Simulation summary

bare W(110), bis(ethylbenzene)molybdenum adsorbed on a full inhibitor layer of 3-hexyne (bound by hexyne → C6H9* + ½ H2; 3.4 per nm²), less one molecule per cell,, 1.48 nm² cell by transition-state theory on rev-vdW-DF2//r2SCAN+rVV10 (remark: not checked against measurements; a structure isn't fully relaxed; with estimated vibrations) => Arrhenius desorption activation energy of the intact molecule at 250 °C 0.82 eV, log10(k_des/s⁻¹) for molecular desorption at 150 °C 8.7, log10(k_des/s⁻¹) for molecular desorption at 250 °C 10.6, log10(k_des/s⁻¹) for molecular desorption at 350 °C 11.8